Calculated properties

Compound & Space group & System & Functional & Remark & Result \\
\hline
PtAl2 & Fm-3m & fluorite-type structure, under a constant hydrostatic pressure of 8 GPa, in tension along [111], other stresses relaxed, stress and strain counted from the hydrostatic state & r2SCAN & - & ε_trans (⊥ load, ⊥ [1-10]) at ε_axial = +1% -0.4 %; ε_trans (⊥ load, ⊥ [1-10]) at ε_axial = +2.5% -0.9 %; ε_trans (⊥ load, ⊥ [1-10]) at ε_axial = +5% -1.8 %; ε_trans (⊥ load, ⊥ [1-10]) at ε_axial = +7.5% -2.7 % \\
interstitial H in amorphous In-W oxide (In:W = 14:1) & - & 156-atom sample no. 6 & HISS + transition-state theory with r²SCAN prefactors & a learned potential made the glass; the activation energy is too high, to judge by measurements on In-Ga-Zn oxides & lg(D / cm² s⁻¹) at 100 °C for q = +1 -22.2; lg(D / cm² s⁻¹) at 200 °C for q = +1 -17.8; lg(D / cm² s⁻¹) at 300 °C for q = +1 -14.9; lg(D / cm² s⁻¹) at 400 °C for q = +1 -12.8 \\
InSb (F-43m) with Y replacing 3.12% of the In atoms (4.5×10²⁰ cm⁻³) & - & periodic doping, neutral charge state, lattice vectors held at pristine r2SCAN+rVV10 values, SOC off & TASK on r²SCAN geometries & not checked against measurements & free-carrier-to-dopant ratio n_free/N_dop (carriers in host bands) 0.00 \\
V_O containing one H in a-SnO2 & - & site average & HSE06 (relaxed in HSE06) + transition-state theory with r²SCAN prefactors & a learned potential made the glass; not checked against measurements; in r2SCAN it would probably ionise first at some sites & log10 of the hop rate (s⁻¹) for the lowest-barrier H jump between metal atoms, charge state +1, 100 °C -7.6; log10 of the hop rate (s⁻¹) for the lowest-barrier H jump between metal atoms, charge state +1, 250 °C -1.6; log10 of the hop rate (s⁻¹) for the lowest-barrier H jump between metal atoms, charge state +1, 400 °C 1.8 \\
gas-phase reaction Sn(CH3)4 + HCl → Sn(CH3)3Cl + CH4 & - & - & ωB97X-D3(BJ) & - & ΔS of reaction at 1 bar and 298 K 3.2 J/(mol K); vibrational zero-point term in ΔrH 9.2 kJ mol⁻¹ \\
Si(100)-(2×1):I with one I per dimer atom & - & etch step (*Si)2(*SiI)SiI + HCl(g) → (*Si)2SiICl + *SiHI (HCl breaking the Si-Si dimer bond), cell area 1.18 nm² & transition-state theory on rev-vdW-DF2//r²SCAN+rVV10 & r2SCAN+rVV10 missed its lab check on barriers; includes the strain of a crowded layer & log10 reaction rate (s⁻¹ per free site, from gas, 1 Torr, 25 °C) -32.6; log10 reaction rate (s⁻¹ per free site, from gas, 1 Torr, 250 °C) -17.5; log10 reaction rate (s⁻¹ per free site, from gas, 1 Torr, 600 °C) -9.4; log10 k (k in s⁻¹, reaction from the adsorbed state, 25 °C) -26.9; log10 k (k in s⁻¹, reaction from the adsorbed state, 250 °C) -10.7 \\
monoclinic ZrO2 & #14 & fluorine interstitial defect next to a titanium-on-zirconium substitution, charge -2, spin 1/2, about C1 symmetry, nucleus: Zr with 7 O at 2.03 to 2.33 Å, 3.74 Å from the atom with the most spin & r²SCAN on HSE06 geometries & not checked against measurements & ⁹¹Zr nuclear quadrupole coupling constant (NQCC) -34.7 MHz \\
one H atom on free-standing monolayer 1H-WSe2 with two Se vacancies, one in each face and as close as they can be & - & where it lands & r²SCAN+rVV10 & - & distance from the centre plane of the sheet 1.01 Å; Bader charge q on the H atom -0.44 e; PAW-sphere magnetic moment of H 0.00 μ_B; closest H···W contact distance between guest and sheet 1.92 Å; largest atomic shift in the 2D host lattice 0.14 Å; total magnetic moment 1 μ_B \\
RuCl4 + Al(C2H5)3 → Ru(C2H5)Cl3 + Al(C2H5)2Cl (gas-phase ligand exchange) & - & - & PW6B95-D3(BJ)//ωB97X-D3(BJ) & not checked against measurements; a ground state's spin is unsure & ΔH_rxn at 298 K -158.8 kJ mol⁻¹ \\
monoclinic HfO2 & P21/c & Al on Hf's site next to interstitial Cu, charge +3, spin 1/2, about C1 symmetry, nucleus: O with 1 Cu at 1.80 Å, 1 Al at 2.18 Å and 2 Hf at 2.23 to 2.36 Å, 2.61 Å from the atom with the most spin & HSE06 & - & ¹⁷O A_iso -4.11 MHz; axial component of the ¹⁷O hyperfine tensor, (A∥ − A_iso)/2 -4.96 MHz; ¹⁷O nuclear quadrupole coupling e²Qq/h -6.92 MHz; η_EFG 0.37; N↑ − N↓ in the atom's Voronoi cell 0.027 electrons; PAW-sphere s spin population of the atom 0.001 electrons \\
bare buckled-dimer Ge(100)-p(2×2) + O (0.8 nm⁻²) & - & recoil ejection of Ge from the surface, kick along the outward normal to the Ge atom, which has 2 Ge-Ge and 1 Ge-O bonds to the surface and lies 0.07 Å below the highest atom, 1.28 nm² cell at 0 K, one trajectory after a recoil of 6.258 eV, the departing fragment being the kicked atoms with any ligands that hung on them, less any that have broken away & r²SCAN molecular dynamics & - & decelerating force on the departing fragment at 163.88 fs -4.32 eV/Å; decelerating force on the departing fragment at 208.88 fs 0.86 eV/Å \\
reaction Mo(PhEt)2* → Mo(PhEt)* + PhEt* on Mo(110) precovered with 1.1 PhEt per nm² & - & 1.75 nm² cell, PhEt: ethylbenzene & r²SCAN+rVV10//rev-vdW-DF2 & the same calculation in rev-vdW-DF2 missed its lab check on clean surfaces' barriers; the clean surface's value is doubtful; only an estimate, as no saddle converged & transition-state energy relative to that on the clean surface, both referenced to the gas phase 0.34 eV \\
gas-phase ion-pair formation e⁻ + BMe2(CH2SiMe3) → BMe(CH2SiMe3)⁺ + CH3⁻ + e⁻ & - & - & B2GP-PLYP-D3(BJ)//ωB97X-D3(BJ) & not checked against measurements & 0 K thermochemical threshold energy 9.77 eV \\
amorphous In-Zn-O with In:Zn = 1:5 & - & O atom (bonded to 1 In and 3 Zn at 1.93 to 2.15 Å), undefected host, quenched structure no. 5 & r²SCAN with semicore states & such values missed their lab check; a learned potential made the glass & electric quadrupole coupling constant C_Q of the O-17 nucleus -2.44 MHz \\
ordered Hf0.5Zr0.5O2 & #7 & hydrogen interstitial defect next to a tantalum-on-hafnium substitution, polar orthorhombic phase, Hf and Zr in alternate (001) planes, charge +1, spin 1/2, about C1 symmetry, nucleus: Zr with 7 O at 2.04 to 2.25 Å, 3.46 Å from the atom with the most spin & HSE06 & hardly checked against measurements for such a metal; this charge is never the stable one; the isotropic part is numerically unsure by about 3 MHz; the isotropic part lacks core polarization & A(⁹¹Zr) principal value (smallest in magnitude) -10.5 MHz; zirconium-91 principal hyperfine coupling (intermediate in magnitude) -11.1 MHz; largest-magnitude principal value of the ⁹¹Zr hyperfine tensor -12.0 MHz \\
interstitial O at the Σ3 (112)[1-10] symmetric tilt grain boundary in L12 Al3Sc & - & one solute atom per 1.64 nm² & RPBE & not checked against measurements; the cut leaves faces that lie above the crystal's plain ones & solute-induced change in the work of separation per solute atom in the Rice-Wang model, lowest-energy site on either fracture surface (negative = embrittling) -1.35 eV \\